Computed values

LaIr3B2 in P6/mmm / PBEsol / density of states N(E) averaged over approximately EF ± 0.2 eV: 0.381 states/eV per atom
SrRhZn in P-6m2 / PET-OMat-S (machine-learned potential) / B0: 57 GPa